Calculations on Si7C (#115) (+1% equibiaxial strain in (001)) with r²SCAN yield a V/N of 18 Å^3/atom. With r²SCAN, we obtain for Mg2CdNi3Zn2 (#71) a V/N of 14 Å^3/atom. With PET-OMat-S+D3(BJ) (machine-learned potential), we obtain for ZrSn2S5Se (#156) a V/N of 23 Å^3/atom. Calculations on HfTiMoCu (F-43m) with r²SCAN yield a V/N of 16 Å^3/atom. With PET-OMat-S (machine-learned potential), we obtain for Sn4S7Te (#160) a V/N of 26 Å^3/atom. Calculations on TaNi2Al (Fm-3m) (+1% biaxial strain in the (001) plane) with AM05 yield a V/N of 13 Å^3/atom. Calculations on Mg2NiPd (#225) with r²SCAN yield a V/N of 15 Å^3/atom. With r²SCAN, we obtain for KTlTeSe4 (#8) (+2.4% equibiaxial strain in (001)) a V/N of 31 Å^3/atom. With PBEsol, we obtain for NiPdAgIn (#47) a V/N of 15 Å^3/atom. Calculations on GaAl2P2Sb (I-4m2) (at 1 GPa) with r²SCAN yield a V/N of 23 Å^3/atom. With HSE06, we obtain for ScAgCr2O8 (I-4m2) (at 5 GPa) a V/N of 12 Å^3/atom. Calculations on Mg2NbPb (C2/m) with SevenNet-0 (machine-learned potential) yield a V/N of 21 Å^3/atom. With mBEEF, we obtain for GaAlB2N4 (#160) (+2% equibiaxial strain in (0001)) a V/N of 9 Å^3/atom. With r²SCAN, we obtain for KLiBe2Bi2 (#164) a V/N of 23 Å^3/atom. With PET-MAD-S 1.6 (machine-learned potential), we obtain for NiAuPb2 (#164) a V/N of 22 Å^3/atom. With HSE06, we obtain for ReFeNi (P3m1) (remark: not the ground state; doubtful) a V/N of 13 Å^3/atom.